CrFeGe in P6̄2m
functional: PBEsol
magnetic moment per atom: 0.92 μB per atom

W3TaFe8 in P3m1
functional: r2SCAN
magnetic moment per atom: 1.64 μB per atom

MnTe in Cmcm, +2.4% uniaxial strain along [010]
functional: PBE
magnetic moment per atom: 0.00 μB per atom

AgCrF₆Rb₂ in Fm3̄m, -3% uniaxial strain along [110], other dimensions held
functional: PBE
magnetic moment per atom: 0.30 μB per atom